Calculated properties

Y2ZrN3 in P-3m1 | HSE06 | calculated electronic band gap 0.0 eV
C6H2Br2N2O in P212121, at 4 GPa | GW (G₀W₀@PBEsol) | calculated electronic band gap 3.4 eV
scheelite SrWO4 in I41/a, +1.5% uniaxial strain along [110] | mBJ | calculated electronic band gap 5.5 eV
Cu2ZnGeTe4 in I-4, +1.5% uniaxial strain along [001], other dimensions held | HSE06 | calculated electronic band gap 0.5 eV